W(110) with 14.2 nm⁻² of F added to the clean surface, one impact of a neutral 15 eV Ar atom, incident along the normal, aimed at a point 0.1 Å from the middle of the widest gap between the top atoms, on a line that passes 1.92 Å from F 1.6 Å above the top and 1.74 Å from F 1.2 Å above the top, slab at 0 K / RPBE on r2SCAN geometries (remark: not checked against measurements; one trajectory, not a mean) / E(relaxed slab) + E(departed species at rest) − E(initial slab) − E(free projectile): 0.48 eV
bare (100) face of Si with tilted dimers in p(2×2) periodicity, one impact of a neutral 35 eV Ar atom, incident perpendicular to a 0 K slab, targeted 0.1 Å from the uppermost Si atom, undeflected path passing 0.10 Å from a top Si atom and 1.82 Å from one 1.4 Å below the top / r2SCAN+rVV10 on r2SCAN geometries (remark: not checked against measurements; the slab is thin for this impact; not converged with the k-mesh; one trajectory, not a mean) / E(relaxed slab) + E(departed species at rest) − E(initial slab) − E(free projectile): 5.79 eV